First-principles data

[HSE06] c-indium oxide, gallium incorporated on the indium sublattice next to gallium incorporated on the indium sublattice, charge +1, spin 1/2, on the In site with 6 O at a mean 2.18 Å and the In site with 6 O at a mean 2.19 Å, about C1 symmetry, nucleus: O with 1 Ga at 2.08 Å and 2 In at 2.19 to 2.31 Å, with the most spin: isotropic hyperfine parameter a for ¹⁷O = -49.1 MHz, A_dip(¹⁷O) (A∥ = A_iso + 2A_dip) = -125 MHz, ¹⁷O nuclear quadrupole coupling e²Qq/h = -13.1 MHz, quadrupole asymmetry parameter = 0.14, Voronoi atomic spin population ρ = 0.836 electrons, net s-electron spin within the atom's projector augmented-wave sphere = 0.012 electrons
[DD-RSH-CAM] monoclinic Bi1 Sb1 Te3 (#10), selenium incorporated on the tellurium sublattice, ordered-alloy host, Wyckoff position 1e, coordinated by 2 Sb and 4 Bi (mean bond length 3.23 Å): nearest-neighbour distance dNN of Se (neighbour: Bi), charge 0 = 3.11 Å, Se displacement from the ideal lattice site, charge state 0 = 0.01 Å
[r²SCAN] amorphous Ga-Zn oxide (Ga:Zn = 2:1), Ga atom (bonded to 4 O; to 5 O without the defect; 2.18 Å from the defect) at an O vacancy holding one H (charge +1; as H on metal; the missing O was bonded to 2 Ga and 2 Zn; nearest metals Ga at 1.7 Å, Ga at 2.2 Å, Zn at 2.5 Å, Zn at 2.5 Å and Zn at 2.9 Å) (remark: not checked against measurements; a learned potential made the glass; without the cell's charged background, about 0.2 eV higher per unit of positive charge; with the core hole its sign may differ): initial-state Ga 1s core-level binding energy shift relative to the Ga average in the defect-free film = 0.69 eV, initial-state contribution to the Ga 1s binding energy shift, referenced to the same atom with no defect present = 0.61 eV
[HSE06 ΔSCF on r2SCAN+rVV10 geometries] ZrO₂(1̄11) (monoclinic, hydroxylated, bridging OH at 4.5 nm⁻²), I atom (bonded to C, and to Zr of the surface) of intact adsorbed EtI, adsorbed at a surface density of 0.75 × 10¹⁴ per cm² (remark: not checked against measurements): core-level I 3d5/2 binding-energy shift (relative to I bonded to C in gaseous EtI) = -0.61 eV
[r²SCAN] an O vacancy with added 2 H near the interface of HfO2 on GaN(0001), 0.8 Å into the amorphous HfO2 from interface 1, the Ga face, (0001), of GaN against HfO2 (remark: one site in one model; this method missed its lab check): oxygen-hydrogen bond length, charge state +2 = 1.013 Å, harmonic O-H stretching-mode wavenumber (q = +2) = 2722 cm^-1, O-H stretch wavenumber with anharmonic correction, charge +2 = 2125 cm^-1, harmonic ν̃(O–D) for defect charge +2 = 1982 cm^-1, anharmonically corrected O-D stretch wavenumber for charge state +2 = 1678 cm^-1
[r2SCAN on HSE06 geometries] zinc-blende SiGe (F-43m), Cd on Si's site, an ordered alloy, charge 0, spin 1, about C3v symmetry, nucleus: Si with 4 Ge at 2.40 Å, 5.96 Å from the atom with the most spin, mean of 6 alike (remark: the ground state is unsure; probably depends on the cell's size; the isotropic part lacks core polarization): isotropic hyperfine constant a(²⁹Si) = -3.91 MHz, anisotropic part b of the silicon-29 hyperfine interaction (where A∥ = a + 2b) = -1.26 MHz
[r²SCAN] ZrSiO4 (I41/amd), Y on Zr's site next to Y on Zr's site, in its lowest form at each charge (remark: the pair may not be bound; not checked against measurements): V_rel (q = -2, EF = VBM) = 17.4 Å³, defect relaxation volume in charge state -2 at EF = E_CBM = 8.6 Å³, slope of defect formation energy vs. (001) biaxial tensile strain, charge state -2, Fermi level at VBM = -296 meV/%, linear coefficient of E_f(ε) for uniaxial stress in the [100] direction, ε > 0 in tension, charge state -2, εF at the VBM = -141 meV/%
[HSE06 on r2SCAN+rVV10 geometries] polar orthorhombic HfO₂ (space group Pca2_1) with 6.25% of the cations replaced by La and 6.25% by Ta, (001)-oriented film at 0% epitaxial strain, biaxial, one Hf₂₈La₂Ta₂O₆₄ special quasirandom structure, uniform switching in which polar layers become spacers and vice versa: calculated band-gap energy (at the transition state) = 5.53 eV
[PBEsol at r2SCAN's lattice] wurtzite GaN (P63mc), Al on Ga's site next to Si on Ga's site, charge +1, Cs symmetry, local vibrational mode: the 3rd highest of 9 found about its light atoms, mainly a stretch of N-Si (remark: further local modes may be missing; may lie within the host's longitudinal optical band): harmonic vibrational wavenumber = 752 cm^-1
[r²SCAN] MoSi2 (I4/mmm), cleavage through a sheet of Sb on Si sites in the (001) plane, C11b structure, 2.44 Sb per nm² or 1 per 4 primitive cells of the plane, neutral cell, cut between atomic planes 1.33 Å apart, with Si outermost on both sides (remark: not checked against measurements): change in rigid work of separation per Sb atom relative to the pure crystal = -2.11 eV, theoretical cohesive strength for rigid-block separation = 31.3 GPa, relative change in cohesive strength (peak traction) vs. the pure crystal = -11.4 %
[HSE06] cubic Al1 As8 Ga7 (#216), rhodium incorporated on the aluminum sublattice, ordered alloy (remark: spin-orbit coupling matters here, and is left out; less sure for a partly filled d or f shell; a charge may not be stable): (-/2-) level relative to the valence band maximum = 1.43 eV, (-/2-) level's depth below the conduction band minimum = 0.05 eV
[PBE0-D4//rev-vdW-DF2] solid Cd(diglyme)(hfac)2, 4 formula units per primitive cell of the P1̄ molecular crystal (remark: the same calculation in rev-vdW-DF2 missed its lab check on differences between like compounds; melting and decomposition are ignored; this method overstates metal-organics' vapor pressures, on average over tenfold): log10(p_vap/Pa) at 25 °C = 0.4, log10(p_vap/Pa) at 75 °C = 3.2, log10(p_vap/Pa) at 125 °C = 5.3, log10(p_vap/Pa) at 175 °C = 6.9, T_sub at a vapor pressure of 1 Torr = 327 K
[RPBE//r2SCAN+rVV10] initially bare 4H-SiC(112̄0) after adsorption of 22.4 O per nm², surface unit cell of 1.07 nm² (remark: a lower structure may exist; a rebuilt layer, which a real surface needn't reach; r2SCAN+rVV10 missed its lab check on level shifts): shift of the vacuum level from the unmodified surface, relative to the potential deep in the slab = 1.38 eV
[rev-vdW-DF2] Al(CH3CH(CH2)CH3)3 adsorbed on Al/Ni-terminated NiAl(110) precovered with 1.8 dmap per nm², 1.64 nm² cell, dmap: 1-dimethylamino-2-propoxide (remark: this method missed its lab check on clean surfaces): adsorption energy ΔE_ads (exothermic negative) = -0.68 eV
[LDA] wurtzite Zn₀.₆₇Mg₀.₃₃O doped with Si (2.08% of cation sites), charge-compensated by cation vacancies (2.08% of cation sites), stress-free, Zn₃₀Mg₁₆SiO₄₈ SQS supercell, one configuration, monodomain (remark: the same calculation in r2SCAN+rVV10 missed its lab check): d33 = 16.2 pm/V, d31 = -7.7 pm/V, d15 = -12.4 pm/V, d33,f (clamped film, along c) = 7.76 pm/V
[ωB97X-D3(BJ)] the reactant complex of the gas-phase insertion SiH3N(CH3)2 + GeH2 → CH3N(CH3)SiH2GeH3, singlet: S − S(separated reactants) at 298 K and 1 bar = -165.6 J/(mol K), bond length d_N–Ge of the additional bond between the two reacting species = 2.14 Å, bond order (Mayer) of the additional N···Ge bonding interaction between the reactants = 0.47, Hirshfeld fragment charge (first reactant) = 0.24 e